Crystal; Space group; Case; Theory; Remark; Mean electron effective mass [m_e]; measured
Ba2BiCl; R-3m; -; DFT-PBEsol; -; 0.37; -
Ga5Al3Te3Se5; #156; +1.2% [11-20]/[1-100] shear strain; r2SCAN+D3(BJ); doubtful; 0.51; -
beta-tridymite silica; #194; +2.4% [1-100]/[0001] shear strain; BLYP; -; 0.61; SiO2 (amorphous): electron mass = 0.5 m_e (film, tunnelling effective mass, thermally grown thin oxide, Fowler-Nordheim tunnelling)
zirconium trisulfide (ZrS3); #11; -0.75% strain applied along the [001] axis; r2SCAN+rVV10; -; 0.75; -
Ca5S4Se; #12; +0.75% [001]/[010] shear strain; DFT (r2SCAN); doubtful; 0.42; -
barium chromate (BaCrO4); #88; -0.5% strain applied along the [100] axis; DFT (r2SCAN); -; 3.50; -
Cs3TaSe4; #121; at a pressure of 1.5 GPa; DFT-PBEsol; -; 0.80; -
zirconium disulfide (ZrS2); #186; +1% biaxial (0001) strain at constant perpendicular cell length; r2SCAN+rVV10; -; 0.75; -